First-principles data

Calculations on a NiTeO₄(110) slab (space group Imma) (film thickness 4.3 Å) with DFT-PBEsol (remark: not the ground state) yield an ionisation energy of 5.52 eV.

With DFT (LDA), we obtain for a Cd₂ZnSSe₂(110) slab (space group Cmc2₁) (film thickness 18.6 Å) an ionisation energy of 5.60 eV.